decomposition of adsorbed Si$_{2}$H$_{6}$ to 2 SiH$_{3}$* on tetragonal MoSi$_{2}$(112) terminated by Si
functional: rev-vdW-DF2
remark: DFT didn't follow the whole path
Si–Si distance at the transition state (breaking bond): 2.58 Å
transition-state imaginary-mode wavenumber with immobile slab atoms, sign dropped: 172 1/cm
Bader charge on the adsorbate in the transition state (net): 0.05 e
zero-point energy correction to the forward activation energy: -0.03 eV

surface step SiH$_{3}$SiH(ads) → SiH$_{3}$(ads) + SiH(ads) on CsCl-structured RuSi(110) with mixed Ru/Si termination
functional: rev-vdW-DF2
Si–Si distance at the transition state (breaking bond): 4.07 Å
transition-state imaginary-mode wavenumber with immobile slab atoms, sign dropped: 58 1/cm
Bader charge on the adsorbate in the transition state (net): 0.31 e
zero-point energy correction to the forward activation energy: -0.03 eV

reaction Si2* → 2 Si* on Si-terminated NbSi2(10-12)
functional: rev-vdW-DF2
remark: the saddle has no imaginary mode on a rigid slab
Si–Si distance at the transition state (breaking bond): 3.53 Å
Bader charge on the adsorbate in the transition state (net): -0.33 e
zero-point energy correction to the forward activation energy: -0.02 eV

the reaction Si3H8* → SiH3SiH2* + SiH3* on Si-terminated CoSi2(111)
functional: rev-vdW-DF2
Si–Si distance at the transition state (breaking bond): 2.58 Å
transition-state imaginary-mode wavenumber with immobile slab atoms, sign dropped: 178 1/cm
Bader charge on the adsorbate in the transition state (net): 0.06 e
zero-point energy correction to the forward activation energy: -0.03 eV

Si$_{3}$H$_{8}$* dissociation to SiH$_{3}$SiH$_{2}$* and SiH$_{3}$* on the silicon-terminated (021) surface of C49-phase TiSi$_{2}$ (a < c < b setting)
functional: rev-vdW-DF2
remark: further bonds break past the saddle
Si–Si distance at the transition state (breaking bond): 3.11 Å
transition-state imaginary-mode wavenumber with immobile slab atoms, sign dropped: 177 1/cm
Bader charge on the adsorbate in the transition state (net): -0.65 e
zero-point energy correction to the forward activation energy: -0.06 eV

the reaction SiH3SiH2SiH2* → SiH2SiH2* + SiH3* on Si-terminated Mo5Si3(110)
functional: rev-vdW-DF2
Si–Si distance at the transition state (breaking bond): 3.01 Å
transition-state imaginary-mode wavenumber with immobile slab atoms, sign dropped: 46 1/cm
Bader charge on the adsorbate in the transition state (net): -0.40 e
zero-point energy correction to the forward activation energy: 0.04 eV

elementary step SiH$_{2}$SiH$_{2}$_ad → 2 SiH$_{2}$_ad on Si-terminated TaSi$_{2}$(10$\bar{1}$2)
functional: rev-vdW-DF2
Si–Si distance at the transition state (breaking bond): 2.95 Å
transition-state imaginary-mode wavenumber with immobile slab atoms, sign dropped: 60 1/cm
Bader charge on the adsorbate in the transition state (net): -0.56 e
zero-point energy correction to the forward activation energy: 0.00 eV

dissociation of adsorbed SiH$_{3}$SiH$_{2}$SiH$_{2}$ into adsorbed SiH$_{3}$SiH$_{2}$ and SiH$_{2}$ on the Si-terminated NiSi$_{2}$(111) surface
functional: rev-vdW-DF2
Si–Si distance at the transition state (breaking bond): 2.53 Å
transition-state imaginary-mode wavenumber with immobile slab atoms, sign dropped: 84 1/cm
Bader charge on the adsorbate in the transition state (net): 0.13 e
zero-point energy correction to the forward activation energy: -0.03 eV

dissociation of adsorbed SiH$_{2}$SiH$_{2}$ into 2 adsorbed SiH$_{2}$ on Si-terminated TiSi(210) (b < c < a setting)
functional: rev-vdW-DF2
remark: the saddle has no imaginary mode on a rigid slab
Si–Si distance at the transition state (breaking bond): 3.53 Å
Bader charge on the adsorbate in the transition state (net): -0.77 e
zero-point energy correction to the forward activation energy: -0.04 eV

the reaction Si2Cl6* → 2 SiCl3* on Si-terminated PtSi(011) (axes b < a < c)
functional: rev-vdW-DF2
remark: DFT didn't follow the whole path
Si–Si distance at the transition state (breaking bond): 2.40 Å
transition-state imaginary-mode wavenumber with immobile slab atoms, sign dropped: 39 1/cm
Bader charge on the adsorbate in the transition state (net): -0.33 e
zero-point energy correction to the forward activation energy: -0.03 eV

dissociation of adsorbed Si$_{2}$H$_{6}$ into 2 adsorbed SiH$_{3}$ on Mo(110) at an O precoverage of 8.0 nm⁻², in-plane cell area 1.12 nm²
functional: rev-vdW-DF2
remark: the layer rearranges into a higher form than its reference, and a lower one may exist
Si–Si distance at the transition state (breaking bond): 3.44 Å
transition-state imaginary-mode wavenumber with immobile slab atoms, sign dropped: 122 1/cm
Bader charge on the adsorbate in the transition state (net): -0.50 e
zero-point energy correction to the forward activation energy: 0.00 eV